First-principles data

When CmNi2 in Fd-3m is calculated with LDA (VWN), the magnetic moment per atom is 0.00 Bohr magnetons per atom.
When Y3TiB8 in P6/mmm is calculated with DFT-PBEsol, the C33 is 348.1 GPa, the C44 is 180.8 GPa, the frequency of the highest optical mode at Γ in the computed cell is 800.3 1/cm, the energy relative to the composition-weighted average of YB2 and TiB2 in their P6/mmm forms is 70.78 meV/atom, the Poisson's ratio (Hill) is 0.144 and the longitudinal sound speed in the polycrystalline material is 9.029 km/s.
When CaPtSn in P4/nmm is calculated with DFT-r2SCAN (remark: without LO-TO splitting), the highest Γ-point phonon frequency is 199 1/cm.
We ran DFT-PBEsol on HgAsP in R3m and found that its compression modulus is 27 GPa.